When an O atom (neighbours Ga at 1.83 Å (which has 4 O), In at 2.18 Å (5 O), In at 2.19 Å (5 O); 2.42 Å from the defect) at interstitial H (charge 0; as H on metal; nearest metals In at 2.3 Å, Ga at 3.1 Å, In at 3.1 Å, Zn at 3.2 Å and In at 3.2 Å) in amorphous InGaZnO4 of low density (5.24 g/cm³) is calculated with HSE06 on r2SCAN geometries (remark: a learned potential made the glass; this form is never the stable one in HSE06), the ¹⁷O Fermi contact term is -24.6 MHz, the smallest-magnitude ¹⁷O A-tensor principal component is -8.8 MHz, the intermediate-magnitude principal value of the ¹⁷O hyperfine tensor is -9.1 MHz and the largest-magnitude ¹⁷O A-tensor principal component is -56.0 MHz.